Computed values

* intermetallic TaSn$_2$ [I4/mcm]: r2SCAN+SOC near-Fermi-level density of states (DOS, window half-width ≈ 0.4 eV) 0.510 states/eV per atom